Q: What does r2SCAN + a Boltzmann size-effect model give for β′-CuZn ((111)-oriented single crystal, current in the (111) plane at 90° to [10-1], completely diffuse boundary scattering at the surfaces) (remark: not checked against measurements; its bulk resistivity comes from a calculation that missed its lab check)?
A: The 295 K resistivity of a 5 nm-thick film is 12.0 micro-ohm cm, the 295 K resistivity of a 10 nm-thick film is 7.98 micro-ohm cm and the 295 K resistivity of a 20 nm-thick film is 5.84 micro-ohm cm.

Q: What does PBEsol on rescaled r2SCAN geometries give for a freestanding 0.62-nm-thick (111)-oriented thin film of copper (Fm-3m, cubic) (thickness: 3 atomic layers, adsorbate: F (ordered, top side only), coverage: 9 atoms/nm²) (remark: this method missed its lab check on elements' work functions)?
A: The work function Φ averaged over both faces is 5.75 eV.